We ran PBEsol on the (010) facet of orthorhombic Ti<sub>2</sub>NbSn (Cmcm) (9.6 Å slab) and found that its surface energy is 1.81 J/m2.
We ran HSE06 on the (010) facet of monoclinic Ga<sub>3</sub>AlSeTe<sub>5</sub> (Cm) (4.1 Å slab) and found that its surface energy is 0.23 J/m2.